DFT-r2SCAN run on double perovskite Ba2LuIrO6 finished: λ_dip (reflectance) = 390 nm, reflectivity at the dip = 7 %